Calculated properties

When InAlN2 (I-42d, #122) is calculated with PBEsol, the density is 5.550 g/cm³, the mean distance to the nearest neighbour is 1.965 Å, the lattice constant a is 4.698 Å, the lattice constant c is 9.206 Å and the shortest distance from In to another atom is 2.157 Å.

When Zn3Mn (Pm-3m, #221) (on the lattice of Ni3Mn) is calculated with PBEsol, the elastic Debye temperature is 533.7 K.